trigonal FeCoNi (P3m1) by DFT (PBEsol) => cell length a 2.459 Å, cell parameter along the c axis 6.103 Å, theoretical density 9.014 g/cm3, average distance from each atom to its closest neighbor 2.459 Å, Ni–neighbour distance averaged over the 12 closest atoms 2.465 Å